Simulation summary

Calculations on V_Si in α-quartz silicon dioxide (P3_221) (charge -1, spin 1/2, about C1 symmetry, nucleus: Si with 4 O at 1.61 to 1.64 Å, 1.64 Å from the atom with the most spin) with HSE06 hybrid DFT (remark: this charge is never the stable one; the isotropic part lacks core polarization) yield a ²⁹Si a_iso of 40.0 MHz and a ²⁹Si anisotropic HFCC A_aniso (A∥ = A_iso + 2A_aniso) of -1.17 MHz.
Calculations on the P_Ge-V_Si associate in zinc blende SiGe (F-43m) (an ordered alloy, charge -1, spin 1, about C3v symmetry, nucleus: Si with 4 Ge at 2.40 Å, 6.17 Å from the atom with the most spin, mean of 3 alike) with DD-PBE0 on HSE06 geometries (remark: the ground state is unsure; the isotropic part lacks core polarization) yield a ²⁹Si a_iso of -4.85 MHz and a ²⁹Si anisotropic HFCC A_aniso (A∥ = A_iso + 2A_aniso) of -0.67 MHz.
Calculations on the F_O-V_Si associate in disilicon dinitride oxide (Cmc2_1) (charge -2, spin 1/2, about C1 symmetry, nucleus: Si with 1 O at 1.63 Å and 3 N at 1.68 to 1.76 Å, 1.68 Å from the atom with the most spin, mean of 2 alike) with r²SCAN on HSE06 geometries (remark: the isotropic part lacks core polarization) yield a ²⁹Si a_iso of 32.3 MHz and a ²⁹Si anisotropic HFCC A_aniso (A∥ = A_iso + 2A_aniso) of -2.18 MHz.
Calculations on the B_Si-Si_i associate in diamond cubic elemental silicon (Fd-3m) (charge 0, spin 1/2, about Cs symmetry, nucleus: Si with 4 Si at 2.32 to 2.35 Å, 6.67 Å from the atom with the most spin) with HSE06 hybrid DFT (remark: this charge is never the stable one; the isotropic part lacks core polarization) yield a ²⁹Si a_iso of -16.9 MHz and a ²⁹Si anisotropic HFCC A_aniso (A∥ = A_iso + 2A_aniso) of -1.91 MHz.
Calculations on the C_Si-V_Si associate in 4H-carborundum (4H polytype, charge -2, spin 1, on the hexagonal site of Si and the quasi-cubic site of Si, about C1 symmetry, nucleus: Si with 4 C at 1.82 to 1.91 Å, 3.78 Å from the atom with the most spin) with HSE06 hybrid DFT (remark: the isotropic part lacks core polarization) yield a ²⁹Si a_iso of 14.9 MHz and a ²⁹Si anisotropic HFCC A_aniso (A∥ = A_iso + 2A_aniso) of 0.37 MHz.
Calculations on the C_N-P_Si associate in β-trisilicon tetranitride (charge -1, spin 1/2, on the N site with 3 Si at a mean 1.74 Å, about Cs symmetry, nucleus: Si with 4 N at 1.71 to 1.74 Å, 5.87 Å from the atom with the most spin, mean of 2 alike) with PBEsol on HSE06 geometries (remark: this charge is never the stable one; the isotropic part lacks core polarization) yield a ²⁹Si a_iso of -22.9 MHz and a ²⁹Si anisotropic HFCC A_aniso (A∥ = A_iso + 2A_aniso) of -1.08 MHz.